At the DFT (PBEsol) level, the perovskite phase of SrTiO₃ (I4cm phase in a (001) film epitaxially constrained to the CaRuO₃ lattice, pseudocubic setting with a ≤ b) (remark: not checked against measurements; the cell is polar, so this may be a frozen ferroelectric's response; omits the quantum motion that keeps real SrTiO3 non-polar) shows an ionic polarization calculated from formal charges of 17.0 μC cm⁻².
According to DD-r2SCAN, a Cr substitutional on Si in zinc-blende Si₀.₅Ge₀.₅ (ordered alloy, lowest-energy configuration for each charge state) (remark: not checked against measurements) has an Ω_rel at q = 0 of 4.7 Å3, a formation energy sensitivity to equibiaxial tensile strain in the (001) plane for the defect with charge 0, ∂E_form/∂ε of -33 meV/% and a strain derivative of the defect formation energy under uniaxial tension along [110], charge state 0 of -16 meV/%.